Q: What does LDA on r2SCAN+rVV10 geometries give for a freestanding (010)-oriented Hf0.5Zr0.5O2 thin film 6 cation layers thick, cut from the ferroelectric orthorhombic Pca2_1 phase (polar axis c, Hf and Zr in alternate planes, with 2 H2O taken up on each face per 27 Å² cell) (remark: not checked against measurements)?
A: The relative energy (references: bulk monoclinic P21/c and free H2O, 0 K) is -74.1 meV per cation and the bulk energy of the parent phase with respect to monoclinic P21/c bulk is 43.3 meV per cation.